DFT results

| Formula | Space group | Theory | Result |
|---|---|---|---|
| ZnGa<sub>3</sub>Al | P-1 | r²SCAN | Al quadrupolar coupling magnitude 6.22 MHz; frequency of the uppermost Al NQR line 1.85 MHz |
| TaNbFe | Ima2 | r²SCAN | Nb quadrupolar coupling magnitude 33.7 MHz; frequency of the uppermost Nb NQR line 5.51 MHz; iron electric field gradient (V<sub>zz</sub>) -0.71 ×10²¹ V/m²; electric field gradient asymmetry η at the iron nucleus 0.50 |
| Hf<sub>10</sub>Ga<sub>6</sub>N | P-31m | r²SCAN | N quadrupolar coupling magnitude 0.101 MHz; frequency of the uppermost N NQR line 0.076 MHz |
| Ba<sub>4</sub>Sb<sub>3</sub> | I-43d | r2SCAN+rVV10 | Sb quadrupolar coupling magnitude 28.5 MHz; frequency of the uppermost Sb NQR line 8.55 MHz |
| Pd<sub>4</sub>CuSb | C2/m | r²SCAN | Sb quadrupolar coupling magnitude 66.0 MHz; frequency of the uppermost Sb NQR line 19.7 MHz |
| Nb2CrSi2 | P4/mbm | r²SCAN | Cr quadrupolar coupling magnitude 8.93 MHz; frequency of the uppermost Cr NQR line 4.47 MHz; silicon electric field gradient (V<sub>zz</sub>) 1.47 ×10²¹ V/m²; electric field gradient asymmetry η at the silicon nucleus 0.93 |
| IrSbXeF12 | Cc | r2SCAN+rVV10 | Xe quadrupolar coupling magnitude 696 MHz; frequency of the uppermost Xe NQR line 348 MHz |
| dihafnium nitride | Pnnm | r²SCAN | N quadrupolar coupling magnitude 0.171 MHz; frequency of the uppermost N NQR line 0.136 MHz |
| K<sub>2</sub>LiNp<sub>2</sub>S<sub>6</sub> | C2/m | r2SCAN+rVV10 | Li quadrupolar coupling magnitude 0.032 MHz; frequency of the uppermost Li NQR line 0.016 MHz |
| MnIn(BF<sub>4</sub>)<sub>2</sub> | P-3m1 | r2SCAN+U | In quadrupolar coupling magnitude 816 MHz; frequency of the uppermost In NQR line 136 MHz; boron electric field gradient (V<sub>zz</sub>) -0.41 ×10²¹ V/m²; electric field gradient asymmetry η at the boron nucleus 0.00; B quadrupolar coupling magnitude 0.401 MHz; frequency of the uppermost B NQR line 0.200 MHz |
| Sr<sub>2</sub>MgAg<sub>3</sub>Al<sub>4</sub> | P-4m2 | r²SCAN | Mg quadrupolar coupling magnitude 3.51 MHz; frequency of the uppermost Mg NQR line 1.05 MHz |
| Nb<sub>2</sub>VZn | P4/mmm | r²SCAN | V quadrupolar coupling magnitude 2.00 MHz; frequency of the uppermost V NQR line 0.428 MHz; zinc electric field gradient (V<sub>zz</sub>) -2.04 ×10²¹ V/m²; electric field gradient asymmetry η at the zinc nucleus 0.00; Zn quadrupolar coupling magnitude 6.02 MHz; frequency of the uppermost Zn NQR line 1.81 MHz |
| CsCrAs<sub>2</sub>O<sub>7</sub> | P2<sub>1</sub>/c | r2SCAN+U | Cr quadrupolar coupling magnitude 2.55 MHz; frequency of the uppermost Cr NQR line 1.34 MHz |
| C<sub>8</sub>H<sub>7</sub>N<sub>3</sub>OS | P2<sub>1</sub>/c | r2SCAN+rVV10 | S quadrupolar coupling magnitude 34.7 MHz; frequency of the uppermost S NQR line 19.9 MHz |
| LaCoC<sub>2</sub> | Amm2 | r²SCAN | Co quadrupolar coupling magnitude 108 MHz; frequency of the uppermost Co NQR line 22.9 MHz; carbon electric field gradient (V<sub>zz</sub>) -3.16 ×10²¹ V/m²; electric field gradient asymmetry η at the carbon nucleus 0.95 |
| La<sub>3</sub>Ta<sub>2</sub>As<sub>2</sub>N<sub>4</sub> | I4/mmm | r²SCAN | As quadrupolar coupling magnitude 21.4 MHz; frequency of the uppermost As NQR line 10.7 MHz; nitrogen electric field gradient (V<sub>zz</sub>) 3.20 ×10²¹ V/m²; electric field gradient asymmetry η at the nitrogen nucleus 0.39; N quadrupolar coupling magnitude 1.58 MHz; frequency of the uppermost N NQR line 1.34 MHz |
| Tl<sub>3</sub>Bi<sub>2</sub>CrTe<sub>6</sub> | C2/m | r2SCAN+rVV10 | Cr quadrupolar coupling magnitude 2.27 MHz; frequency of the uppermost Cr NQR line 1.14 MHz |
| Sr<sub>2</sub>Pt<sub>2</sub>Al | Immm | r²SCAN | Al quadrupolar coupling magnitude 11.8 MHz; frequency of the uppermost Al NQR line 3.43 MHz |
| In<sub>2</sub>CrWO<sub>8</sub> | Cmmm | r2SCAN+U | Cr quadrupolar coupling magnitude 38.6 MHz; frequency of the uppermost Cr NQR line 19.7 MHz; tungsten electric field gradient (V<sub>zz</sub>) 30.2 ×10²¹ V/m²; electric field gradient asymmetry η at the tungsten nucleus 0.14 |
| SrPdGaGe<sub>2</sub> | I-4m2 | r²SCAN | Pd quadrupolar coupling magnitude 53.6 MHz; frequency of the uppermost Pd NQR line 16.1 MHz; gallium electric field gradient (V<sub>zz</sub>) -4.41 ×10²¹ V/m²; electric field gradient asymmetry η at the gallium nucleus 0.00; Ga quadrupolar coupling magnitude 18.2 MHz; frequency of the uppermost Ga NQR line 9.12 MHz |
| Sc2NiGe | P21/m | r²SCAN | Ge quadrupolar coupling magnitude 25.9 MHz; frequency of the uppermost Ge NQR line 4.25 MHz |
| HfTa<sub>4</sub>Mo | C2/m | r²SCAN | Mo quadrupolar coupling magnitude 1.78 MHz; frequency of the uppermost Mo NQR line 0.534 MHz |
| Rb<sub>2</sub>K<sub>3</sub>InBr<sub>6</sub> | C2/m | r2SCAN+rVV10 | In quadrupolar coupling magnitude 10.7 MHz; frequency of the uppermost In NQR line 1.78 MHz |
| Ag<sub>3</sub>ZnIn<sub>2</sub> | C2/c | r²SCAN | In quadrupolar coupling magnitude 128 MHz; frequency of the uppermost In NQR line 20.7 MHz |
| ScTi2Pd2In3 | Amm2 | r²SCAN | Ti quadrupolar coupling magnitude 19.7 MHz; frequency of the uppermost Ti NQR line 4.10 MHz; palladium electric field gradient (V<sub>zz</sub>) 4.68 ×10²¹ V/m²; electric field gradient asymmetry η at the palladium nucleus 0.95; Pd quadrupolar coupling magnitude 74.8 MHz; frequency of the uppermost Pd NQR line 19.9 MHz |
| CuCoMnO<sub>4</sub> | C222<sub>1</sub> | r2SCAN+U | Mn quadrupolar coupling magnitude 15.4 MHz; frequency of the uppermost Mn NQR line 4.08 MHz |
| CaMg<sub>2</sub>Zn<sub>6</sub> | P6/mmm | r²SCAN | Mg quadrupolar coupling magnitude 0.877 MHz; frequency of the uppermost Mg NQR line 0.263 MHz; zinc electric field gradient (V<sub>zz</sub>) 7.03 ×10²¹ V/m²; electric field gradient asymmetry η at the zinc nucleus 0.64; Zn quadrupolar coupling magnitude 20.7 MHz; frequency of the uppermost Zn NQR line 5.82 MHz |
| Ac<sub>3</sub>O<sub>4</sub>I | P4/mmm | r²SCAN | I quadrupolar coupling magnitude 42.7 MHz; frequency of the uppermost I NQR line 12.8 MHz |
| MgIr2B2 | Fddd | r²SCAN | B quadrupolar coupling magnitude 1.78 MHz; frequency of the uppermost B NQR line 0.991 MHz |
| CsPuAu<sub>2</sub>Sb<sub>2</sub> | P-3m1 | r2SCAN+rVV10 | Sb quadrupolar coupling magnitude 338 MHz; frequency of the uppermost Sb NQR line 101 MHz |
| CaMgIn | P-62m | r²SCAN | Mg quadrupolar coupling magnitude 3.78 MHz; frequency of the uppermost Mg NQR line 1.12 MHz |
| KAg2AsO4 | I-42m | r²SCAN | O quadrupolar coupling magnitude 7.30 MHz; frequency of the uppermost O NQR line 2.09 MHz |